First-principles data

[r²SCAN+rVV10] amorphous SiO2 with 4.1 OH/nm², reaction MoOF4 → MoOF3* + F* at a full inhibitor layer of acetic acid (bound by AcOH + OH* → C2H3O2* + H2O; 3.4 per nm²), less one molecule per cell,, 1.45 nm² cell (remark: one patch of a glass that a learned potential made; the slab has a lower form): Bader charge on the reacting Si atom in the transition state = 3.36 e, Bader charge on the reacting O atom in the transition state = -1.43 e, Bader charge on the reacting Mo atom in the transition state = 2.96 e, Bader charge on the reacting F atom in the transition state = -0.84 e